Computed values

formula; space group; system; theory; remark; strain perpendicular to the (0001) plane [%]
Ir6CoFe2; No. 162; (0001) biaxial strain, ε = +4.5%; DFT (PBEsol); -; -2.340
Ba2CaZn3O3S3; R3; -1.5% biaxial strain in the (0001) plane; DFT (r2SCAN); -; 1.377
Mg2Ti3; No. 166; (0001) biaxial strain, ε = -2.4%; DFT (r2SCAN); -; 1.971
Cd2BeTe3; No. 156; (0001) biaxial strain, ε = +1.2%; DFT (r2SCAN); -; -0.790
FeNaS3; No. 148; (0001) biaxial strain, ε = -2%; DFT (r2SCAN); -; 1.952
AgAlS2 (silver aluminum sulfide); No. 166; (0001) biaxial strain, ε = +1%; DFT (r2SCAN); -; -0.271
Ga2In3P4Sb; No. 160; (0001) biaxial strain, ε = +0.8%; DFT (r2SCAN); -; -0.401
CrMo2S2Se4; No. 156; (0001) biaxial strain, ε = -3%; r2SCAN+rVV10; "not the ground state; doubtful"; 1.472